| compound | space group | theory | theoretical energy gap [eV] | experiment |
|---|---|---|---|---|
| HfTiO4 | I41md | PBEsol | 2.38 | HfTiO4 (orthorhombic, Pbcn): optical gap 3.42 eV (film, annealed, indirect allowed transition, XPS Hf:Ti 0.38:0.62, optical absorption) |